{"formula": "itsiite (Ba2CaSi4B2O14)", "xc": "r²SCAN", "rms displacement along one axis at 0 K (Ba) [Å]": 0.038, "rms displacement along one axis at 0 K (Ca) [Å]": 0.047, "rms displacement along one axis at 0 K (Si) [Å]": 0.041, "rms displacement along one axis at 0 K (B) [Å]": 0.050, "rms displacement along one axis at 0 K (O) [Å]": 0.058}
{"formula": "rhombohedral CuRhF6", "sg": "R-3", "case": "calculated at 300 K", "xc": "r²SCAN", "lattice thermal conductivity within one 100 nm grain (a) [W/(m K)]": 6.7, "lattice thermal conductivity within one 100 nm grain (b) [W/(m K)]": 6.7, "lattice thermal conductivity within one 100 nm grain (c) [W/(m K)]": 9.8}
{"formula": "R-Nb2O5", "case": "Cl replacing O, most favourable growth environment for this defect, position 4i, (x, y, z) = (0.15, 0, 0.51)", "xc": "r2SCAN with HSE06 band edges", "remark": "further charges may be stable", "formation energy with Fermi level at valence band top (charge +1) [eV]": -1.93}
{"formula": "monoclinic BiIrF8", "sg": "P2_1/m", "xc": "r2SCAN+rVV10", "quadrupole coupling size (Ir) [MHz]": 664, "highest NQR line (Ir) [MHz]": 332}